| compound | system | functional | result |
|---|---|---|---|
| gaseous ZnHCl⁻ | doublet, anion of: chlorohydridozinc | ωB97X-D3(BJ) | Zn-H distance 1.636 Å; Zn-Cl distance 2.314 Å; Cl-Zn-H angle 118 degrees |
| gaseous ZnH(SiH3)⁻ | doublet, anion of: hydrido(silyl)zinc | ωB97X-D3(BJ) | Zn-H distance (center to ligand) 1.624 Å; Zn-Si distance 2.436 Å; H-Zn-Si angle 132 degrees |